Calculated properties

According to DD-r2SCAN, Ni on Ga's site in beta-Ga2O3 (C2/m) (on the Ga site with 6 O neighbours at a mean 2.00 Å, net spin 1 μB at charge 0 and 2 μB at charge -1) (remark: such barriers missed their lab check, and real ones can be far lower) has a classical barrier to electron trapping by the defect in charge state 0, from configuration-coordinate curves of 0.96 eV and a Marcus barrier for electron capture in charge state 0 of 1.17 eV.
According to RPBE//rev-vdW-DF2, tailed-C7 adsorbed on Ru(10-15) (tailed-C7: a ring of six bare carbon atoms with a seventh on it) (remark: the same calculation in rev-vdW-DF2 missed its lab check) has a ΔE_form (ref. CH4(g) and H2(g)) of 12.81 eV.
At the PBEsol on rescaled r2SCAN geometries level, P bound to the Al vacancy in ruthenium aluminide (RuAl) (Pm-3m) (remark: not checked against measurements; the lone vacancy reconstructs, with one Ru atom moved from its own site to a site of Al) shows a log₁₀ c_v for 50% P trapping at 100 °C (c_v in vacancies per host atom) of -95.2, a log₁₀ c_v for 50% P trapping at 400 °C (c_v in vacancies per host atom) of -52.7 and a log₁₀ c_v for 50% P trapping at 800 °C (c_v in vacancies per host atom) of -33.0.
At the PBEsol + Landauer transport level, the 33.3° [111] asymmetric tilt grain boundary (-1 7 -6)/(-2 3 -1) in fcc Cu (remark: the same calculation in r2SCAN missed its lab check) shows a resistance–area product (RA) of 0.255 fΩ m², a mean electron reflectivity seen from the (-1 7 -6) grain of 23.5 %, a mean electron reflectivity seen from the (-2 3 -1) grain of 22.2 % and a Landauer conductance per unit area of 0.8950 ×10¹⁵ S/m².
According to r2SCAN meta-GGA, the recoil ejection of Cl from the surface of initially bare monoclinic HfO2(-111), then modified (O replaced by 2 Cl: 0.8 per nm²) (momentum imparted along the outward normal to Cl lying 0.20 Å below the uppermost atom and held to the surface by 2 Cl-Hf bonds, 1.31 nm² surface cell at 0 K) has a mean length of its Cl-Hf bonds to the surface (before the kick) of 2.62 Å, a QTAIM charge of the kicked Cl atom prior to the kick of -0.69 e and a mean Bader charge on the bonded Hf neighbors before the kick of 2.60 e.
According to B3LYP-D4/C-PCM with 12 explicit outer waters, [Ca(HPO4)(H2O)7] in aqueous solution (dodecahedral, singlet, ligand bound by 1 phosphoryl O, protonated at phosphoryl O; ligand, in any protonation state: phosphate) has a mean Ca–O_phosphoryl distance of 2.365 Å, an average Ca–O distance to the coordinated water molecules of 2.530 Å, a number of H-bonds donated to outer-shell waters of 11 and a number of H-bonds accepted by the solute from the outer waters of 10.
At the r2SCAN+rVV10//rev-vdW-DF2 level, the reaction Ru(C6H6)(chd)* → Ru(chd)* + C6H6* on Ru/Si-terminated CsCl-type RuSi(110) (chd: 1,3-cyclohexadiene) (remark: the same calculation in rev-vdW-DF2 missed its lab check; only an estimate, as no saddle converged) shows a reaction barrier measured from the adsorbed reactant of 2.23 eV and an apparent activation barrier, referenced to the gas-phase reactant of 1.24 eV.
At the RPBE//rev-vdW-DF2 level, the reaction Mo((CH3)3CN)2(N(CH3)2)2* → Mo((CH3)3CN)2(CH3NCH2)(N(CH3)2)* + H* on Mo(110) precovered with 9.1 H per nm² (slab cell with a surface area of 1.75 nm²) shows an apparent activation barrier, referenced to the gas-phase reactant of 0.65 eV and a transition-state energy relative to that on the clean surface, both referenced to the gas phase of 0.61 eV.